FeSi-type osmium monosilicide by DFT-PBEsol (remark: without LO-TO splitting) => top optical phonon 478 cm-1
tetragonal indium monotelluride by PET-OMAD-S (machine-learned potential) (remark: without LO-TO splitting) => top optical phonon 182 cm-1
MoMnB8 in P2/m by SevenNet-l3i5 (machine-learned potential) (remark: without LO-TO splitting) => top optical phonon 927 cm-1
CoAl2 in P-3m1 by SevenNet-0 (machine-learned potential) (remark: without LO-TO splitting) => top optical phonon 352 cm-1